rhombohedral LiFe<sub>6</sub>Ge<sub>4</sub> (R-3m) by DFT (PBEsol) → calculated bandgap energy 0.00 eV
GaAl5N6 (P31m) by HSE06@PBE → calculated minimum vertical band gap 5.135 eV
trigonal PtSeTe (P3m1), (11-20) face, 3.9 Å thick by DFT (PBEsol) → E<sub>surf</sub> 0.70 J/m2
tetragonal ordered Ge<sub>0.5</sub>Si<sub>0.5</sub>O<sub>2</sub> (P-42<sub>1</sub>m), (100) face, 8.7 Å thick by HSE06@PBE → CBM depth below vacuum 5.04 eV
rhombohedral PtTe (R-3m), substitutional Sb on the Te site, +1% (0001) epitaxial strain, dopant fraction 1/14 by DFT (PBEsol) → substitution energy E<sub>sub</sub> 0.16 eV
hexagonal ordered Si<sub>0.5</sub>Sn<sub>0.5</sub> (P6<sub>3</sub>mc), (10-10) face, d<sub>slab</sub> = 7.3 Å, hydrogen termination by r2SCAN meta-GGA → slab thickness between the outermost non-H nuclei 4.814 angstrom, minimum interatomic distance excluding H atoms 2.588 angstrom
NiAs-type MoN (P63/mmc) by optB88-vdW (remark: doubtful: it includes the strain energy of another functional's geometry) → ΔH<sub>f</sub> -0.32 eV atom⁻¹; vs lab value: MoN (phase not stated): formation enthalpy -70 kJ/mol
orthorhombic ordered In<sub>0.5</sub>Ga<sub>0.5</sub>P (Pmn2<sub>1</sub>), (100) face, 8.0 Å thick by rSCAN → E<sub>vac</sub> − E<sub>VBM</sub> 5.60 eV
orthorhombic MgZnHF<sub>3</sub> (Cmcm) by DFT (PBEsol) → θ<sub>D</sub> from the mean sound velocity 478.1 K
orthorhombic MgZr<sub>2</sub>O<sub>5</sub> (Cmcm), (001) face, 5.2 Å thick by PW91 (remark: doubtful: it includes the strain energy of another functional's geometry) → E<sub>surf</sub> 1.47 J/m2
Li2CdGeO4 (C2221), neutral Cd vacancy, 32-atom cell by SCAN → total magnetic moment per cell 2 Bohr magnetons, maximum local spin moment 0.498 Bohr magnetons
MgPb (Pmma) by DFT (PBE) (remark: doubtful: the k-mesh, or the interpolation on it, may be too coarse) → density of states within about 0.2 eV of the Fermi energy 0.412 states/eV per atom
monoclinic ordered In<sub>0.75</sub>Ga<sub>0.25</sub>Se (Cm), sheet, 1 monolayer by PBE+D3(BJ) (remark: doubtful) → E<sub>vac</sub> − E<sub>VBM</sub> 5.89 eV
chalcopyrite MgSiP<sub>2</sub> (I-42d), (110) face, 12.2 Å thick by DFT (PBEsol) → CBM depth below vacuum 4.34 eV
cubic ordered AlAs<sub>0.75</sub>P<sub>0.25</sub> (P-43m) by PET-OMAD-S+D3(BJ) (machine-learned potential) → V/N 21.6 Å³/atom
monoclinic La<sub>2</sub>LuScO<sub>6</sub> (Pm) by DFT (PBEsol) (remark: doubtful) → hole effective mass (harmonic mean over directions) 2.531 m0
orthorhombic Ti<sub>2</sub>VCN<sub>2</sub> (Immm), (010) face, 4.2 Å thick by DFT (PBEsol) → density of states within about 0.2 eV of the Fermi energy 0.488 states/eV per atom
monoclinic GeSi<sub>2</sub> (Cm), substitutional As on the Ge site (site 4 of 4), on 1 of 12 sublattice sites by DFT (PBE) → lattice constant a 14.58 angstrom, unit-cell parameter b 3.918 angstrom, lattice parameter c 9.389 angstrom, average distance from the dopant site to its 4 nearest neighbors 2.460 angstrom, ΔV<sub>atom</sub>/V<sub>atom</sub> 0.077 %
orthorhombic Zr<sub>2</sub>SiGeO<sub>8</sub> (Pmmm) by DFT (PBEsol) → ΔH<sub>f</sub> -2.69 eV atom⁻¹
tetragonal W<sub>2</sub>B (I4/mcm), neutral W vacancy, biaxially strained by -2% in the (001) plane, cell of 24 atoms by DFT (PBE) → density of states within about 0.4 eV of the Fermi energy 0.472 states/eV per atom
trigonal GeBiSb<sub>3</sub>Se<sub>7</sub> (P3m1) by HSE06 hybrid DFT (remark: doubtful: the step to a band edge, which was taken from another method's bands, may not hold here) → calculated largest gap near E<sub>F</sub> 0.498 eV, calculated energy gap between occupied and unoccupied states 0.498 eV
cubic BaSrSbVO<sub>6</sub> (F-43m) by r2SCAN meta-GGA (remark: doubtful: it includes the strain energy of another functional's geometry) → ΔH<sub>mix</sub> relative to Ba<sub>2</sub>SbVO<sub>6</sub> (Fm-3m) and Sr<sub>2</sub>SbVO<sub>6</sub> (Fm-3m) 8.001 meV per atom
trigonal ordered InSe<sub>0.75</sub>S<sub>0.25</sub> (P3m1), neutral In vacancy (site 1 of 4), 32-atom host supercell by PBE+D3(BJ) → avg. 1NN radial relaxation around the defect (+ outward, − inward) -0.763 angstrom, maximum host-atom displacement Δr<sub>max</sub> 1.362 angstrom
rhombohedral WSiC<sub>2</sub> (R3m) by PET-OMat-S (machine-learned potential) → elastic stiffness coefficient c<sub>44</sub> 67.54 GPa